formula  symmetry  functional  remark  formation energy [eV/atom]
monoclinic Ga4PAs2Sb  Cm  r2SCAN+D3(BJ)  doubtful: it includes the strain energy of another functional's geometry  -0.35